1. Si dangling-bond center (•Si≡N3) with its Si replaced by Sb near the interface between SiO2 and the underlying Si3N4, 2.0 Å into the amorphous Si3N4 from interface 1: TASK (remark: one site in one model; a metastable level in HSE06; the glass itself may hold the carrier; the same calculation in HSE06 missed its lab check) (0/-1) charge transition level above the a-Si3N4 VBM 3.99 eV